Calculated properties

r²SCAN run on monoclinic Ag2Hg7P8Br6 (C2/m, No. 12) finished: electron effective mass for density of states calculations = 1.00 m₀, minimum directional electron effective mass = 0.37 m₀, largest principal value of the conduction-band effective mass tensor = 2.52 m₀, splitting between the lowest and next conduction bands at the conduction band minimum = 0.96 eV, density of states effective mass of holes mdh = 1.59 m₀, lowest hole effective mass in any crystal direction = 0.44 m₀